Calculated properties

| Compound | Case | Functional | Remark | Result |
|---|---|---|---|---|
| InCl3 + SiH3 → InCl2 + SiH3Cl (abstraction, gas phase) | - | ωB97X-D3(BJ) | - | entropy of the doublet transition state relative to the separated reactants at 298 K and 1 bar -137.5 J/(mol K); change in zero-point energy on going from the free reactants to the doublet transition state 8.9 kJ/mol |
| metathesis reaction MoBr4 + Si2H6 → MoHBr3 + SiH3SiH2Br in the gas phase | - | ωB97X-D3(BJ) | - | Δ‡S at 298 K and 1 bar (triplet path, vs. separated reactants) -152.1 J/(mol K); zero-point correction to the triplet barrier height measured from the separated reactants 4.9 kJ/mol |
| gas-phase reaction SiHCl3 + (CH3)2NNH2 → SiCl3NHN(CH3)2 + H2 | - | ωB97X-D3(BJ) | - | entropy change from separated reactants to the transition state on the singlet potential energy surface at 298 K and 1 bar -178.0 J/(mol K); ZPVE term in the enthalpy barrier for the singlet channel with respect to infinitely separated reactants -7.3 kJ/mol |
| gas-phase oxidative addition of H2O to RhCl(CO) to form RhH(OH)Cl(CO) | - | ωB97X-D3(BJ) | - | entropy change from separated reactants to the transition state on the singlet potential energy surface at 298 K and 1 bar -138.7 J/(mol K); ZPVE term in the enthalpy barrier for the singlet channel with respect to infinitely separated reactants -0.9 kJ/mol |
| MoO2Br2 + SiH2Cl2 → MoO(SiH2ClO)Br2Cl (addition, gas phase) | - | ωB97X-D3(BJ) | - | entropy change from separated reactants to the transition state on the singlet potential energy surface at 298 K and 1 bar -181.1 J/(mol K); ZPVE term in the enthalpy barrier for the singlet channel with respect to infinitely separated reactants 3.6 kJ/mol |
| gas-phase protolysis WH2Cp2 + CH3OH → WH2(CH3O)Cp + CpH | - | ωB97X-D3(BJ) | - | entropy change from separated reactants to the transition state on the singlet potential energy surface at 298 K and 1 bar -170.0 J/(mol K); ZPVE term in the enthalpy barrier for the singlet channel with respect to infinitely separated reactants -6.4 kJ/mol |
| the gas-phase reaction HfI4 + cyclo[OSiH2OSiH2OSiH2OSiH2] → Hf(OSiH2OSiH2OSiH2OSiH2I)I3 | second reactant: a molecular model of a siloxane ring of four Si; surface modeled: silica | ωB97X-D3(BJ) | another of the model's groups binds in the highest saddle, which may lie too low | entropy change from separated reactants to the transition state on the singlet potential energy surface at 298 K and 1 bar -208.8 J/(mol K); ZPVE term in the enthalpy barrier for the singlet channel with respect to infinitely separated reactants 3.2 kJ/mol |
| the gas-phase ligand exchange Si(OCH3)4 + Al(CH3)3 → Si(CH3)(OCH3)3 + Al(CH3O)(CH3)2 | - | ωB97X-D3(BJ) | - | entropy change from separated reactants to the transition state on the singlet potential energy surface at 298 K and 1 bar -223.2 J/(mol K); ZPVE term in the enthalpy barrier for the singlet channel with respect to infinitely separated reactants 12.4 kJ/mol |
| the gas-phase abstraction Ni(acac)2 + CH3 → Ni(CH3C(O)CHC(CH2)O)(acac) + CH4 | acac: acetylacetonate | ωB97X-D3(BJ) | a ground state's spin is unsure | activation entropy at 298 K and 1 bar (from separated reactants, quartet path) -139.4 J/(mol K); zero-point contribution to the activation enthalpy (from separated reactants, quartet path) -2.2 kJ/mol |
| ligand exchange between Zn(CH3)2 and SiH3N(CH3)2 to give Zn(N(CH3)2)(CH3) and SiH3CH3 in the gas phase | - | ωB97X-D3(BJ) | - | entropy change from separated reactants to the transition state on the singlet potential energy surface at 298 K and 1 bar -182.9 J/(mol K); ZPVE term in the enthalpy barrier for the singlet channel with respect to infinitely separated reactants 7.1 kJ/mol |
| gas-phase abstraction Ir(EtCp)(chd) + H → Ir(cyclo[CH2CHCHCHCHCH])(EtCp) + H2 | chd: 1,3-cyclohexadiene | ωB97X-D3(BJ) | - | entropy of the doublet transition state relative to the separated reactants at 298 K and 1 bar -98.6 J/(mol K); change in zero-point energy on going from the free reactants to the doublet transition state -6.7 kJ/mol |
| gas-phase abstraction Ir(MeCp)(cod) + H → Ir(cyclo[CH2CH2CHCHCH2CHCHCH])(MeCp) + H2 | cod: 1,5-cyclooctadiene | ωB97X-D3(BJ) | - | entropy of the doublet transition state relative to the separated reactants at 298 K and 1 bar -91.5 J/(mol K); change in zero-point energy on going from the free reactants to the doublet transition state -6.8 kJ/mol |
| the gas-phase protolysis NiCp2 + N2H4 → Ni(NH2NH)Cp + CpH | - | ωB97X-D3(BJ) | - | entropy change from separated reactants to the transition state on the singlet potential energy surface at 298 K and 1 bar -165.7 J/(mol K); ZPVE term in the enthalpy barrier for the singlet channel with respect to infinitely separated reactants -5.7 kJ/mol |
| the gas-phase reaction Si(CH3)3(OCH3) + Si(NH2)(OSiH3)3 → Si(CH3)3(NHSi(OSiH3)3) + CH3OH | second reactant: a molecular model of an amino group on oxide; surface modeled: silicon oxynitride | ωB97X-D3(BJ) | - | entropy change from separated reactants to the transition state on the singlet potential energy surface at 298 K and 1 bar -252.4 J/(mol K); ZPVE term in the enthalpy barrier for the singlet channel with respect to infinitely separated reactants 16.6 kJ/mol |
| gas-phase oxidative addition Rh(acac) + N2H4 → Rh(acac)(NH2)2 | acac: acetylacetonate | ωB97X-D3(BJ) | a ground state's spin is unsure | Δ‡S at 298 K and 1 bar (triplet path, vs. separated reactants) -162.4 J/(mol K); zero-point correction to the triplet barrier height measured from the separated reactants -4.1 kJ/mol |
| the gas-phase reaction Hf(CH3O)(MeCp)2(CH3) + Si(OH)(NH2)3 → Hf(OSi(NH2)3)(CH3O)(MeCp)(CH3) + MeCpH | second reactant: a molecular model of a silanol on nitride; surface modeled: silicon nitride; MeCpH: 1-methylcyclopentadiene | ωB97X-D3(BJ) | - | entropy change from separated reactants to the transition state on the singlet potential energy surface at 298 K and 1 bar -203.5 J/(mol K); ZPVE term in the enthalpy barrier for the singlet channel with respect to infinitely separated reactants -11.1 kJ/mol |
| formation of SiCl(CH3)2(N(CH3)2) and SiH2ClCH3 by gas-phase ligand metathesis of Si(CH3)3(N(CH3)2) with SiH2Cl2 | - | ωB97X-D3(BJ) | - | entropy change from separated reactants to the transition state on the singlet potential energy surface at 298 K and 1 bar -191.1 J/(mol K); ZPVE term in the enthalpy barrier for the singlet channel with respect to infinitely separated reactants 9.1 kJ/mol |
| MoOCl2 + HCl abstraction channel of the gas-phase H + MoOCl3 reaction | - | ωB97X-D3(BJ) | - | Δ‡S at 298 K and 1 bar (triplet path, vs. separated reactants) -90.5 J/(mol K); zero-point correction to the triplet barrier height measured from the separated reactants 1.8 kJ/mol |
| gas-phase reaction Al(CH3)3 + SiH3NHSiH3 → Al(N(SiH3)2)(CH3)2 + CH4 | second reactant: a molecular model of an imide bridge; surface modeled: silicon nitride | ωB97X-D3(BJ) | - | entropy change from separated reactants to the transition state on the singlet potential energy surface at 298 K and 1 bar -196.2 J/(mol K); ZPVE term in the enthalpy barrier for the singlet channel with respect to infinitely separated reactants -0.4 kJ/mol |
| gas-phase oxidative addition of H2O to Ir(CH2CHCH2)(CO)3 to form IrH(CH2CHCH2)(OH)(CO)3 | - | ωB97X-D3(BJ) | - | entropy change from separated reactants to the transition state on the singlet potential energy surface at 298 K and 1 bar -136.4 J/(mol K); ZPVE term in the enthalpy barrier for the singlet channel with respect to infinitely separated reactants -3.3 kJ/mol |
| ligand exchange between In(CH3)3 and SiH3N(CH3)2 to give In(N(CH3)2)(CH3)2 and SiH3CH3 in the gas phase | - | ωB97X-D3(BJ) | - | entropy change from separated reactants to the transition state on the singlet potential energy surface at 298 K and 1 bar -216.7 J/(mol K); ZPVE term in the enthalpy barrier for the singlet channel with respect to infinitely separated reactants 10.6 kJ/mol |
| gas-phase silylation reaction RuCl2(CO)3 + Si2H6 → Ru(SiH3)Cl(CO)3 + SiH3Cl | - | ωB97X-D3(BJ) | - | entropy change from separated reactants to the transition state on the singlet potential energy surface at 298 K and 1 bar -190.2 J/(mol K); ZPVE term in the enthalpy barrier for the singlet channel with respect to infinitely separated reactants 11.0 kJ/mol |
| the gas-phase reaction MoOCl4 + C6H5OH → Mo(OC6H5)(OH)Cl4 | second reactant: a molecular model of a phenolic hydroxyl; surface modeled: an oxidised carbon mask, or a resist | ωB97X-D3(BJ) | - | entropy change from separated reactants to the transition state on the singlet potential energy surface at 298 K and 1 bar -182.3 J/(mol K); ZPVE term in the enthalpy barrier for the singlet channel with respect to infinitely separated reactants -6.5 kJ/mol |
| gas-phase protolysis Co(acac)2 + HCl → Co(acac)Cl + Hacac | Hacac: acetylacetone (enol), acac: acetylacetonate | ωB97X-D3(BJ) | - | activation entropy at 298 K and 1 bar (from separated reactants, quartet path) -130.4 J/(mol K); zero-point contribution to the activation enthalpy (from separated reactants, quartet path) 0.0 kJ/mol |
| gas-phase reaction MoO2Br2 + SiH3NHSiH3 → MoO(N(SiH3)2)(OH)Br2 | second reactant: a molecular model of an imide bridge; surface modeled: silicon nitride | ωB97X-D3(BJ) | - | entropy change from separated reactants to the transition state on the singlet potential energy surface at 298 K and 1 bar -194.4 J/(mol K); ZPVE term in the enthalpy barrier for the singlet channel with respect to infinitely separated reactants -4.9 kJ/mol |
| Cu + SiCl4 product channel of the gas-phase CuCl + SiCl3 reaction | - | ωB97X-D3(BJ) | - | entropy of the doublet transition state relative to the separated reactants at 298 K and 1 bar -151.4 J/(mol K); change in zero-point energy on going from the free reactants to the doublet transition state 2.4 kJ/mol |
| gas-phase reaction Si(CH3)3(N(CH3)2) + B(OH)(OSiH3)2 → Si(CH3)3(OB(OSiH3)2) + HN(CH3)2 | second reactant: a molecular model of boron's hydroxyl; surface modeled: silica | ωB97X-D3(BJ) | - | entropy change from separated reactants to the transition state on the singlet potential energy surface at 298 K and 1 bar -197.2 J/(mol K); ZPVE term in the enthalpy barrier for the singlet channel with respect to infinitely separated reactants 8.6 kJ/mol |
| gas-phase abstraction Cu(iPr-amd) + OH → Cu(CH3CH(CH3)NC(CH2)NCH(CH3)CH3) + H2O | iPr-amd: N,N'-diisopropylacetamidinate | ωB97X-D3(BJ) | - | entropy of the doublet transition state relative to the separated reactants at 298 K and 1 bar -168.6 J/(mol K); change in zero-point energy on going from the free reactants to the doublet transition state -1.1 kJ/mol |
| gas-phase silylation Mo(CH2CHCH2)Cp(CO)2 + Si2H6 → Mo(SiH3)Cp(CO)2 + SiH3CH2CHCH2 | - | ωB97X-D3(BJ) | - | entropy change from separated reactants to the transition state on the singlet potential energy surface at 298 K and 1 bar -183.1 J/(mol K); ZPVE term in the enthalpy barrier for the singlet channel with respect to infinitely separated reactants 7.8 kJ/mol |
| gas-phase reaction InCl3 + HI → InCl2I + HCl | - | ωB97X-D3(BJ) | - | entropy change from separated reactants to the transition state on the singlet potential energy surface at 298 K and 1 bar -138.9 J/(mol K); ZPVE term in the enthalpy barrier for the singlet channel with respect to infinitely separated reactants -1.7 kJ/mol |
| the gas-phase reaction Ru(EtCp)(dmpd) + Si(NH2)4 → Ru(NHSi(NH2)3)(EtCp) + Hdmpd | second reactant: a molecular model of an amino group; surface modeled: silicon nitride; Hdmpd: 2,4-dimethyl-1,3-pentadiene, dmpd: 2,4-dimethylpentadienyl | ωB97X-D3(BJ) | - | entropy change from separated reactants to the transition state on the singlet potential energy surface at 298 K and 1 bar -186.5 J/(mol K); ZPVE term in the enthalpy barrier for the singlet channel with respect to infinitely separated reactants -9.0 kJ/mol |
| gas-phase oxidative addition Ir(MeCp) + HI → IrH(MeCp)I | - | ωB97X-D3(BJ) | - | Δ‡S at 298 K and 1 bar (triplet path, vs. separated reactants) -130.0 J/(mol K); zero-point correction to the triplet barrier height measured from the separated reactants 1.9 kJ/mol |